First-principles data

At the DFT-r2SCAN level, the (010) surface of GaAlAsP (space group Cm) (5.9 Å film) shows an electron affinity of 4.9 eV.